## SbB4P5 (R3m)
GFN1-xTB (tight binding) results
density of states within about 0.2 eV of the Fermi energy: 0.155 states/eV per atom

## Sc3CoAg2 (P4/mmm)
WC results
density of states within about 0.2 eV of the Fermi energy: 0.807 states/eV per atom
spin polarization near the Fermi level: 1.44 %
maximum atom-resolved spin moment: 0.705 μ_B

## Co4AuSn5 (P4/mmm), on the lattice of Co4AuGa5
PBEsol results
density of states within about 0.2 eV of the Fermi energy: 0.648 states/eV per atom
spin polarization near the Fermi level: -15.32 %
maximum atom-resolved spin moment: 0.190 μ_B

## NiAs-type PtBi
AM05 results
density of states within about 0.2 eV of the Fermi energy: 0.466 states/eV per atom
mean Fermi speed: 8.963 10⁵ m/s